Simulation summary

compound, space group, case, method, remark, result, expt.
NiIn2SnO6, "P-6m2, no. 187", -, DFT-PBEsol, -, cell volume per atom 12.3 Å³/atom, -
RuCoNi, "P2_1/m, no. 11", "(100) biaxial strain, ε∥ = +1.5%, ε⊥ = 0", DFT-PBE, -, computed band gap 0.00 eV, -
Al2Ta, "P6/mmm, no. 191", -, DFT-PBE, -, computed band gap 0.00 eV, -
Sc2O2Se, "I-4m2, no. 119", -, SevenNet-0 (machine-learned potential), -, c44 12.28 GPa; ν_VRH 0.399, -
GeSi3, "P3m1, no. 156", -, revPBE, -, cell volume per atom 21.5 Å³/atom, -
AuSb2GaTe5, P-3m1, +1.5% shear strain between [0001] and [1-100], DFT (LDA), -, density of states N(E) averaged over approximately EF ± 0.4 eV 0.484 states/eV per atom, -
Mn6PbGaC2, P4/mmm, -, SevenNet-0 (machine-learned potential), -, c11 179.4 GPa; c12 79.01 GPa; c13 84.29 GPa; c33 212.5 GPa; c44 -15.53 GPa, -
Na4Br3Cl, Pm-3m, at 0.5 GPa, GW (G0W0@PBEsol), -, computed band gap 6.99 eV, -
disodium hydrogen phosphate, "P2_1, no. 4", uniaxial strain ε = -0.5% along [010], DFT (r2SCAN), -, cell length a 5.389 Å; lattice parameter b 6.781 Å; unit-cell parameter c 5.441 Å; ρ_calc 2.640 g/cm^3; average nearest-neighbor distance 1.587 Å; shortest bond length from Na to its first coordination sphere 2.266 Å, "unstrained Na2HPO4 (nahpolite, P21/m): density 2.58 g/cm³"
CrMnB8, C2/m, "+2.4% uniaxial strain along [100], other dimensions held", DFT-PBE, -, computed band gap 0.00 eV, -
HfWO5, "Pc, no. 7", -, DFT-PBE, -, cell volume per atom 14.2 Å³/atom, -
Sr2Cr2In, "C2/c, no. 15", -, DFT-PBE, -, cell length a 10.28 Å; lattice parameter b 6.353 Å; unit-cell parameter c 9.167 Å; angle β between the conventional lattice vectors a and c 101.6 degrees, -
MoReS2Te2, "P-6m2, no. 187", -, DFT (LDA), -, cell volume per atom 20.3 Å³/atom, -
Ir2Co3Si10, "R-3m, no. 166", -, DFT (r2SCAN), -, heat of formation -0.44 eV atom⁻¹, -
B2NP, "R3m, no. 160", uniaxial strain ε = +0.8% along [0001], GFN1-xTB (tight binding), -, E_strained − E_unstrained 0.960 meV atom⁻¹; axial stress under uniaxial loading (tensile positive) 4.274 GPa, -
InAl2P3, "Imm2, no. 44", -, GFN1-xTB (tight binding), -, bulk modulus B 69 GPa, -
In3GaSe2S2, "P3m1, no. 156", +1.5% equibiaxial strain in (0001), PET-MAD-S 1.6+D3(BJ) (machine-learned potential), -, cell volume per atom 27.1 Å³/atom, -
Hf2WMoO8, "Cmmm, no. 65", -, PET-OMat-S (machine-learned potential), -, polycrystalline shear modulus in the Voigt-Reuss-Hill approximation 88.28 GPa; VRH Young's modulus 232.0 GPa; ν_VRH 0.314; vL (polycrystal) 6.223 km s⁻¹; isotropic aggregate VS 3.240 km s⁻¹; Debye temperature from elastic constants 464.1 K, -
SrPbZrRuO6, "I-4, no. 82", -, vdW-DF-C09, -, computed band gap 0.00 eV, -
GeSSe, "P3m1, no. 156", -, optB88-vdW, without LO-TO splitting, top zone-centre optical mode 329 cm^-1, -
rock-salt yttrium monosulfide, "Fm-3m, no. 225", -, DFT (LDA), -, DOS at the Fermi level 0.437 states/eV per atom; average electron speed at the Fermi level 9.082 10⁵ m/s, -
4H-silicon carbide, -, starting from the P63mc structure, HSE06@PBE, -, computed Eg^dir 4.416 eV, "SiC (3C, F-43m): smallest direct gap 6.0 eV (298 K)"
ZrNb2RuSi4, "Pm, no. 6", -, DFT-PBEsol, -, heat of formation -0.64 eV atom⁻¹, -
fluorite-type cobalt disilicide, -, uniaxial strain ε = +2.4% along [111], CHGNet 0.3.0 (machine-learned potential), -, frequency of the lowest Γ-point optical mode (negative values denote imaginary frequencies) -127.4 cm^-1, -
Ga4SbAs3, P-43m, -, DFT (LDA), -, cell volume per atom 23.8 Å³/atom, -
MgZnAl4O8, F-43m, -, MACE-MPA-0+D3(BJ) (machine-learned potential), without LO-TO splitting, top zone-centre optical mode 746 cm^-1, -
Sr2CrN3, P-1, at 12 GPa, DFT-PBEsol, doubtful, direction-averaged hole mass mh (harmonic mean) 2.302 m_e, -
Pb8S6SeTe, "R-3m, no. 166", "-1.5% uniaxial deformation along [0001], cell otherwise fixed", SCAN, -, computed band gap 0.50 eV, -
GaB4P5, "Cm, no. 8", -1.2% equibiaxial strain in (001), DFT-PBEsol, -, cell volume per atom 12.7 Å³/atom, -
K3Li3PAs, "R3m, no. 160", +0.8% equibiaxial strain in (0001), DFT-PBEsol, -, cell length a 5.903 Å; unit-cell parameter c 21.58 Å; ρ_calc 1.866 g/cm^3; average nearest-neighbor distance 2.773 Å; shortest bond length from K to its first coordination sphere 3.216 Å; maximum distance from K to its first-shell neighbors 4.007 Å, -
Mg2C, Fm-3m, -, DFT (r2SCAN), -, cell volume per atom 13.2 Å³/atom, -
Ge3Si3N8, Imm2, +2.25% uniaxial strain along [100], GLLB-SC, -, computed Eg^dir 3.661 eV, -